First-principles data

We ran PBEsol on HSE06 geometries on the F-Ga pair (F_{O}–Ga_{Al}) in θ-Al2O3 (C2/m, #12) (charge 0, spin 1/2, on the Al site with 4 O at a mean 1.77 Å and the O site with 3 Al at a mean 1.83 Å, about Cs symmetry, nucleus: O with 2 Al at 1.74 to 1.82 Å and 1 Ga at 1.87 Å, 1.87 Å from the atom with the most spin, mean of 2 alike) (remark: this charge is never the stable one) and found that its isotropic ¹⁷O hyperfine coupling a is -103 MHz, its axial ¹⁷O hyperfine coupling b (A∥ = a + 2b) is -10.7 MHz, its quadrupole coupling eQVzz/h of ¹⁷O is 4.35 MHz and its net spin on the atom (in its Voronoi cell) is 0.074 electrons. When the Lu-Ti pair (Lu_{Hf}–Ti_{Hf}) in baddeleyite-type HfO2 (charge +2, spin 3/2, about C1 symmetry, nucleus: O with 3 Hf at 2.03 to 2.19 Å, 4.03 Å from the atom with the most spin) is calculated with r2SCAN on HSE06 geometries (remark: in a test radical the isotropic part was over 25% off the all-electron value), the isotropic ¹⁷O hyperfine coupling a is -6.88 MHz and the axial ¹⁷O hyperfine coupling b (A∥ = a + 2b) is -5.27 MHz. We ran HSE06 hybrid DFT on Sc on the Zr site in monoclinic ZrO2 (charge +1, spin 1, about C1 symmetry, nucleus: O with 1 Sc at 2.19 Å and 2 Zr at 2.19 to 2.30 Å, 2.73 Å from the atom with the most spin) (remark: a lower, rearranged state exists) and found that its isotropic ¹⁷O hyperfine coupling a is -25.9 MHz, its axial ¹⁷O hyperfine coupling b (A∥ = a + 2b) is -58.5 MHz, its quadrupole coupling eQVzz/h of ¹⁷O is -13.8 MHz, its field-gradient asymmetry η is 0.12, its net spin on the atom (in its Voronoi cell) is 0.829 electrons and its net s spin on the atom (in its PAW sphere) is 0.012 electrons.